Within DD-PBE0 on HSE06 geometries, a defect pair of substitutional N on the O site and substitutional N on the O site (N_O–N_O) in sapphire (Al2O3) (charge -1, spin 1/2, about C1 symmetry, nucleus: Al with 5 O at 1.87 to 1.98 Å and 1 N at 1.88 Å, 1.88 Å from the atom with the most spin) is found to have a ²⁷Al quadrupolar coupling constant of -6.42 MHz and a ∫(ρ↑ − ρ↓) dV over the atom's Voronoi cell of 0.004 electrons.